Calculated properties

| Formula | Symmetry | Method | Shear modulus [GPa] | Young's modulus [GPa] | Poisson ratio | Density [g/cm³] | Hydrostatic bulk modulus [GPa] | Universal anisotropy index | lab value |
|---|---|---|---|---|---|---|---|---|---|
| hexagonal Sc$_{4}$SnC$_{2}$S | P-6m2 | r2SCAN | 79.8 | 194 | 0.21 | 4.37 | 113 | 0.05 | - |
| cubic Nb-Mo compound Nb$_{3}$Mo$_{13}$ | Pm-3m | r2SCAN | 115 | 300 | 0.31 | 9.90 | 256 | 0.36 | - |
| orthorhombic scandium nickel arsenide (Sc$_{2}$NiAs) | Amm2 | r2SCAN | 65.6 | 164 | 0.25 | 5.26 | 110 | 0.22 | - |
| monoclinic CsSF$_{5}$ | P2$_{1}$/m | r2SCAN | 4.4 | 11.8 | 0.34 | 3.30 | 11.6 | 2.7 | - |
| HfTa2P | Cmcm | r2SCAN | 108 | 275 | 0.27 | 13.8 | 198 | 0.13 | - |
| monoclinic C$_{6}$H$_{8}$CdN$_{10}$S$_{2}$ | P2$_{1}$/c | r²SCAN+rVV10 | 8.2 | 21.5 | 0.31 | 2.14 | 17.1 | 1.6 | - |
| monoclinic yttrium manganese chromium oxide (Y$_{2}$MnCrO$_{6}$) | P2$_{1}$/c | r²SCAN+U | 90.6 | 235 | 0.30 | 5.68 | 193 | 0.14 | - |
| ScTaIr6 | P4/mmm | r2SCAN | 172 | 434 | 0.26 | 19.2 | 301 | 0.57 | - |
| Ni2Si3 | P63/mmc | r2SCAN | 71.0 | 187 | 0.32 | 5.22 | 173 | 1.5 | - |
| orthorhombic Yb-Pt-Ga compound YbPtGa | Pnma | r2SCAN | 30.4 | 83.4 | 0.37 | 12.6 | 105 | 0.64 | - |
| Co3NiSb12 | R-3 | r2SCAN | 57.2 | 141 | 0.23 | 7.50 | 88.1 | 0.16 | - |
| orthorhombic tantalum ruthenium phosphide (TaRuP) | Pnma | r2SCAN | 126 | 330 | 0.31 | 12.4 | 284 | 0.19 | - |
| tetragonal ruthenium aluminum silicide (Ru$_{2}$AlSi) | P4/mmm | r2SCAN | 136 | 346 | 0.27 | 8.40 | 253 | 0.06 | - |
| monoclinic Li(NH$_{3}$)B$_{3}$H$_{8}$ | Cc | r²SCAN+rVV10 | 4.2 | 11.1 | 0.32 | 0.80 | 10.1 | 0.98 | - |
| orthorhombic Zr-Rh-Ir compound Zr$_{2}$Rh$_{3}$Ir$_{3}$ | Pmmm | r2SCAN | 144 | 363 | 0.27 | 14.5 | 259 | 0.43 | - |
| cubic rhodium zinc boride (Rh$_{6}$Zn$_{2}$B) | Fm-3m | r2SCAN | 75.3 | 203 | 0.35 | 10.6 | 224 | 0.21 | - |
| triclinic Y-Fe-Ga compound Y$_{4}$FeGa | P-1 | r2SCAN | 19.0 | 50.4 | 0.32 | 5.06 | 47.2 | 1.4 | - |
| tetragonal Sr-Mg-Pt-Ga compound Sr$_{2}$MgPt$_{4}$Ga$_{3}$ | P-4m2 | r2SCAN | 26.8 | 73.5 | 0.37 | 9.95 | 95.2 | 1.2 | - |
| BaGa2SiSe6 | P1 | r²SCAN+rVV10 | 17.3 | 44.6 | 0.29 | 4.94 | 34.2 | 2.1 | BaGa2SiSe6 (trigonal, R3): density 4.984 g/cm³ (X-ray density) |
| tetragonal Gd-Ru-Sn compound GdRu$_{4}$Sn$_{6}$ | I-42m | r2SCAN | 62.9 | 163 | 0.29 | 9.13 | 130 | 0.06 | - |
| hexagonal hafnium tin boride (Hf$_{2}$SnB) | P6$_{3}$/mmc | r2SCAN | 87.5 | 212 | 0.21 | 10.8 | 122 | 0.01 | - |
| monoclinic GeBr$_{2}$F$_{10}$ | P2$_{1}$/c | r²SCAN+rVV10 | 9.1 | 23.8 | 0.31 | 3.80 | 20.4 | 2.2 | GeBr2F10 (monoclinic): density 3.46 g/cm³ (single crystal, X-ray density, single-crystal X-ray diffraction) |
| cubic Mn-Zr-Al compound Mn$_{2}$ZrAl | Fm-3m | r2SCAN | 49.5 | 125 | 0.26 | 5.87 | 85.8 | 1.8 | - |
| sulvanite Cu$_{3}$NbS$_{4}$ | P-43m | r2SCAN | 27.5 | 68.1 | 0.24 | 4.14 | 43.1 | 0.70 | - |
| tetragonal MnGeON | P4/nmm | r²SCAN+rVV10 | 30.1 | 76.5 | 0.27 | 4.80 | 32.7 | 11 | - |
| hexagonal Pd-Cu-Zn-Al compound Pd$_{2}$CuZn$_{3}$Al$_{3}$ | P-62m | r2SCAN | 50.5 | 134 | 0.33 | 7.21 | 131 | 0.10 | - |
| Ba2SnTe2Se2 | P21/m | r²SCAN+rVV10 | 14.5 | 37.3 | 0.28 | 5.43 | 28.8 | 1.1 | - |
| tetragonal Rh-Zn-In compound RhZn$_{2}$In | I-4m2 | r2SCAN | 52.5 | 139 | 0.33 | 9.45 | 134 | 1.9 | - |
| C10H16Cl4Se | C2/c | r²SCAN+rVV10 | 7.3 | 18.4 | 0.26 | 1.85 | 12.7 | 0.42 | - |
| monoclinic lanthanum tin phosphide (La$_{4}$Sn$_{2}$P) | C2/m | r2SCAN | 29.0 | 73.3 | 0.26 | 6.13 | 48.6 | 0.79 | - |
| hexagonal Mg-Ag compound MgAg$_{3}$ | P6$_{3}$/mmc | r2SCAN | 30.1 | 81.1 | 0.35 | 8.27 | 88.2 | 0.45 | - |
| tetragonal Ir-Pd-Zn compound IrPd$_{3}$Zn$_{4}$ | P4/mmm | r2SCAN | 50.0 | 137 | 0.37 | 11.6 | 176 | 6.1 | - |